Simulation summary

The reaction Si-N + CH3OH → Si-OCH3 + H-N of one molecule with one Si-N bond in amorphous SiCN:H with a hydrogen content of 39 at.% (simulation cell Si36N22C28H54) (at one 1.76 Å bond picked as typical, with the attacked Si bonded to 4 N, and the leaving N to 1 H and 2 Si at angles of 112° and 113° to the bond, with the molecule beside it, before it reacts) was studied in r2SCAN+rVV10 (remark: the glass is a bond-switching model), where its distance from the attacked Si to the leaving N equals 1.76 Å, its distance from the attacked Si to the molecule's O equals 7.47 Å, its distance from the molecule's O to the transferred H equals 0.98 Å and its distance from the leaving N to the transferred H equals 6.29 Å.
Within r2SCAN+rVV10, the reaction Si-N + HF → Si-F + H-N of one molecule with one Si-N bond in amorphous SiBCN containing 8 atomic percent hydrogen (modeled as Si28B24N54C8H10) (at one 1.83 Å bond picked for a low product, with the attacked Si bonded to 3 N and 1 C, and the leaving N to 1 B and 2 Si at angles of 97° and 127° to the bond, in the product) (remark: the glass is a bond-switching model) is found to have a distance from the attacked Si to the leaving N of 3.53 Å, a distance from the attacked Si to the molecule's F of 1.62 Å, a distance from the molecule's F to the transferred H of 2.47 Å and a distance from the leaving N to the transferred H of 1.02 Å.
The reaction Si-N + H2 → Si-H + H-N of one molecule with one Si-N bond in amorphous SiOCN containing 11 atomic percent hydrogen (modeled as Si40O40N18C10H14) (at one 1.74 Å bond picked for a low transition state, with the attacked Si bonded to 1 O, 1 N and 2 C, and the leaving N to 1 H and 2 Si at angles of 113° and 121° to the bond, with the molecule beside it, before it reacts) was studied in r2SCAN+rVV10 (remark: the glass is a bond-switching model), where its distance from the attacked Si to the leaving N equals 1.73 Å, its distance from the attacked Si to the molecule's attacking H equals 3.28 Å, its distance from the molecule's attacking H to the transferred H equals 0.75 Å and its distance from the leaving N to the transferred H equals 3.59 Å.
The reaction Si-N + NH3 → Si-NH2 + H-N of one molecule with one Si-N bond in hydrogenated silicon nitride glass (SiN:H, H atomic fraction 20%) represented by Si44N62H26 (at one 1.78 Å bond picked for a low transition state, with the attacked Si bonded to 1 H and 3 N, and the leaving N to 3 Si at angles of 107° and 120° to the bond, at the transition state) was studied in r2SCAN+rVV10 (remark: the glass is a bond-switching model), where its distance from the attacked Si to the leaving N equals 2.45 Å, its distance from the attacked Si to the molecule's N equals 1.91 Å, its distance from the molecule's N to the transferred H equals 1.02 Å and its distance from the leaving N to the transferred H equals 2.35 Å.
Within r2SCAN+rVV10, the reaction Si-N + HF → Si-F + H-N of one molecule with one Si-N bond in non-crystalline Si4O5N2 (at one 1.62 Å bond picked for a low transition state, with the attacked Si bonded to 3 N and 1 O, and the leaving N to 2 Si at an angle of 142° to the bond, in the product) (remark: a learned potential made the glass; the attacked bond doesn't fully break) is found to have a distance from the attacked Si to the leaving N of 1.73 Å, a distance from the attacked Si to the molecule's F of 1.66 Å, a distance from the molecule's F to the transferred H of 2.99 Å and a distance from the leaving N to the transferred H of 1.02 Å.
Within r2SCAN+rVV10, the reaction Si-N + NH3 → Si-NH2 + H-N of one molecule with one Si-N bond in non-crystalline Si2N2O (at one 1.69 Å bond picked as typical, with the attacked Si bonded to 1 O and 3 N, and the leaving N to 3 Si at angles of 90° and 156° to the bond, with the molecule beside it, before it reacts) (remark: a learned potential made the glass) is found to have a distance from the attacked Si to the leaving N of 1.73 Å, a distance from the attacked Si to the molecule's N of 2.02 Å, a distance from the molecule's N to the transferred H of 1.02 Å and a distance from the leaving N to the transferred H of 2.55 Å.